Calculated properties

- Hg2As3Br (space group C2/c), point defect Ga_Hg, 1 in 12: DFT (r2SCAN) lattice constant a 8.155 Å, lattice constant b 9.401 Å, lattice constant c 8.268 Å, mean distance from the doped site to its 2 nearest neighbours 2.526 Å, change in volume per atom -0.050 %
- CaTiF6 (space group C2/m), Sr substituting for Ca, 1 in 4: DFT (r2SCAN) (remark: doubtful: the cells may differ in a second way, such as a distortion that only some of them made, so their differences needn't come from the stated change) lattice constant a 9.839 Å, lattice constant b 5.841 Å, lattice constant c 5.620 Å, mean distance from the doped site to its 6 nearest neighbours 2.391 Å, change in volume per atom -5.425 %
- TaMo4CN4 (space group P3m1): DFT (PBEsol) lattice constant a 2.876 Å, lattice constant c 14.10 Å
- In2Au2Sn (space group P-3m1), Ga substituting for Au, 1 in 12: DFT (r2SCAN) lattice constant a 4.484 Å, lattice constant c 6.848 Å, mean distance from the doped site to its 7 nearest neighbours 2.903 Å, change in volume per atom 0.229 %
- LaZn2GaGe (space group Cmme), Ni substituting for Ge, 1 in 6: DFT (r2SCAN) lattice constant a 6.028 Å, lattice constant b 6.038 Å, lattice constant c 10.62 Å, mean distance from the doped site to its 5 nearest neighbours 2.402 Å, change in volume per atom -0.818 %
- Si5Ge2Sn3 (space group Imm2), P substituting for Ge (next to 4 Sn), 1 in 6: DFT (r2SCAN) lattice constant a 4.118 Å, lattice constant b 4.111 Å, lattice constant c 29.07 Å, mean distance from the doped site to its 4 nearest neighbours 2.591 Å, change in volume per atom -0.559 %
- Hf4SSe3Te4 (space group Pm): r2SCAN+D3(BJ) lattice constant a 6.658 Å, lattice constant b 3.852 Å, lattice constant c 13.12 Å
- Ti2Pd2Sn (space group R-3m): DFT (r2SCAN) lattice constant a 4.493 Å, lattice constant c 14.28 Å, density 8.531 g/cm³, mean distance to the nearest neighbour 2.727 Å, shortest distance between two atoms 2.713 Å
- BaScSi (space group P4/nmm), Al substituting for Si, 1 in 8: DFT (r2SCAN) lattice constant a 4.871 Å, lattice constant c 7.497 Å, mean distance from the doped site to its 4 nearest neighbours 2.864 Å, change in volume per atom 1.544 %
- Sc5InN6 (space group Pmmm), point defect C_N (site 2 of 4), 1 in 12: DFT (r2SCAN) lattice constant a 3.219 Å, lattice constant b 4.522 Å, lattice constant c 9.653 Å, mean distance from the doped site to its 6 nearest neighbours 2.282 Å, change in volume per atom 0.990 %
- SrRh3Zn2 (space group P6/mmm): DFT (r2SCAN) lattice constant a 5.508 Å, lattice constant c 3.972 Å, density 8.388 g/cm³, mean distance to the nearest neighbour 2.650 Å, mean distance from Sr to its 18 nearest neighbours 3.323 Å
- La2AgP2O (space group C2/m), Cd substituting for Ag, 1 in 6: DFT (r2SCAN) lattice constant a 15.23 Å, lattice constant b 4.345 Å, lattice constant c 10.27 Å, mean distance from the doped site to its 3 nearest neighbours 2.538 Å, change in volume per atom 0.365 %
- LiNbO3-type ZnSnO3, point defect Bi_Zn, 1 in 8: DFT (r2SCAN) lattice constant a 5.367 Å, lattice constant c 14.07 Å, mean distance from the doped site to its 3 nearest neighbours 2.261 Å, change in volume per atom 4.125 %
- MgLu2Ge2 (space group P4/mbm), Ga substituting for Ge, 1 in 12: DFT (r2SCAN) lattice constant a 7.109 Å, lattice constant c 4.143 Å, mean distance from the doped site to its 9 nearest neighbours 2.872 Å, change in volume per atom 0.318 %
- PdAu3Al (space group C2/m): DFT (r2SCAN) lattice constant a 12.04 Å, lattice constant b 2.938 Å, lattice constant c 9.367 Å
- theta-Al2O3 (space group C2/m), Cr substituting for Al (6-fold site), 1 in 12: hybrid DFT (HSE06) lattice constant a 11.85 Å, lattice constant b 2.922 Å, lattice constant c 5.626 Å, mean distance from the doped site to its 6 nearest neighbours 1.985 Å, change in volume per atom 1.213 %